VSnSe2S2 in P3m1 / LDA / DOS near EF (about ±0.2 eV) 0.397 states/eV per atom / spin polarisation of the electronic states near the Fermi level 66.22 % / highest spin moment of any atom 1.020 μ_B